- CdSrFr₄Po₄ (010) surface (space group I222, No. 23): r²SCAN+rVV10 ionization potential 3.7 eV
- monocalcium silicate (130) surface (space group Imma, No. 74): r2SCAN ionization potential 6.3 eV
- MgScCBr (101̄0) surface (space group P6₃mc, No. 186): r2SCAN ionization potential 4.2 eV
- rock salt lithium bromide (100) surface: r2SCAN ionization potential 6.9 eV
- gamma′-vanadia (100) surface: r2SCAN ionization potential 8.4 eV
- cubic CaTiO3 (space group Pm-3m), (110) surface: r2SCAN ionization potential 6.5 eV
- BiMo2O7(O3) (space group P21/m), (10-1) surface: r²SCAN+rVV10 ionization potential 6.9 eV
- K4NbB3N6 (space group Im-3m), (211) surface: r2SCAN ionization potential 3.0 eV
- cubic PbTiO3 (space group Pm-3m), (100) surface: r2SCAN ionization potential 5.6 eV [experiment: PbTiO3 (P4mm): ionisation energy 6.9 eV (valence band maximum relative to vacuum)]
- NH₄Cu₂F₅·NH₃ (010) surface (space group Cc, No. 9): r²SCAN+rVV10 ionization potential 6.4 eV
- α-PbO2-type calcium dichloride (110) surface: r2SCAN ionization potential 7.7 eV
- magnesium metaborate (100) surface (space group C2/c, No. 15): r2SCAN ionization potential 7.3 eV
- Ni3MnFe2O8 (space group Imma), (110) surface: r²SCAN+U ionization potential 5.7 eV
- AlSrC₂ (011̄5) surface (space group R3̄m, No. 166): r2SCAN ionization potential 3.3 eV
- TeO₂F₂ (100) surface (space group P2₁/c, No. 14): r²SCAN+rVV10 ionization potential 9.9 eV
- Ag₂GeS₃ (100) surface (space group Cmc2₁, No. 36): r2SCAN ionization potential 5.9 eV
- MoFeF₆ (110) surface (space group P4₁22, No. 91): r²SCAN+U ionization potential 6.8 eV
- NiF2 (space group Pbcn), (110) surface: r²SCAN+rVV10 ionization potential 7.2 eV
- ilmenite NaSbO3 (space group R-3), (0001) surface: r2SCAN ionization potential 5.6 eV
- InHgSbTe (110) surface (space group Cmmm, No. 65): r²SCAN+rVV10 ionization potential 4.9 eV
- rock salt manganous oxide (100) surface: r2SCAN ionization potential 3.9 eV
- Cs2Te (space group Fm-3m), (111) surface: r²SCAN+rVV10 ionization potential 3.1 eV [experiment: Cs2Te (Pnma): ionisation energy 3.5 eV (photoemission threshold, Eg + Ea)]
- CuGa2PS2 (space group I-4m2), (001) surface: r²SCAN+rVV10 ionization potential 5.0 eV
- MgTcO3 (space group R3c), (11-20) surface: r2SCAN ionization potential 5.0 eV